Computed values

r2SCAN+rVV10 gives adsorption of Cl2 on fluorinated anatase TiO2(101) bearing 5.2 terminal and 5.2 bridging F per nm² (associative (non-dissociative) adsorption at 0.86 nm⁻²) a minimum nonbonded Cl(ads)···Ti(surf) distance of 4.04 Å and a maximum change in Cl–Cl bond length upon adsorption of 0.001 Å.